orthorhombic LaScO3 (Pnma) (at 600 K) was studied in DFT (r2SCAN), where its frequency below which heat is carried (50%) equals 54 cm-1 and its frequency below which heat is carried (90%) equals 258 cm-1.

half-Heusler TiPtSn (F-43m, #216) (calculated at 600 K) was studied in DFT (r2SCAN), where its frequency below which heat is carried (50%) equals 53 cm-1 and its frequency below which heat is carried (90%) equals 117 cm-1.

Within DFT (r2SCAN), Ca2PtRhO6 (C2/m, #12) (calculated at 300 K) is found to have a frequency below which heat is carried (50%) of 101 cm-1 and a frequency below which heat is carried (90%) of 248 cm-1.

Within DFT (r2SCAN), AcOBr (P4/nmm) (at 300 K) is found to have a frequency below which heat is carried (50%) of 62 cm-1 and a frequency below which heat is carried (90%) of 313 cm-1.

Within r2SCAN+rVV10, BaSn3S6 (P21/m, #11) (calculated at 300 K) is found to have a frequency below which heat is carried (50%) of 30 cm-1 and a frequency below which heat is carried (90%) of 95 cm-1.

Within DFT (r2SCAN), Nd3MnGaS7 (P63, #173) (calculated at 600 K) is found to have a frequency below which heat is carried (50%) of 35 cm-1 and a frequency below which heat is carried (90%) of 77 cm-1.

Within DFT (r2SCAN), Hf3ZrO8 (P1) (at 600 K) is found to have a frequency below which heat is carried (50%) of 69 cm-1 and a frequency below which heat is carried (90%) of 357 cm-1.

BaIn2O4 (P21/m, #11) (calculated at 300 K) was studied in DFT (r2SCAN), where its frequency below which heat is carried (50%) equals 55 cm-1 and its frequency below which heat is carried (90%) equals 179 cm-1.